Within PBE0, the Ca–H complex (Ca_La–H_i) in rhombohedral perovskite AlLaO3 is found to have a binding energy (positive if they attract) (Ca_La(0) + H_i(+1) → Ca_La–H_i(+1)) of 0.38 eV, a binding energy (positive if they attract) (Ca_La(-1) + H_i(+1) → Ca_La–H_i(0)) of 0.46 eV and a binding energy (positive if they attract) (Ca_La(-1) + H_i(-1) → Ca_La–H_i(-2)) of -0.08 eV.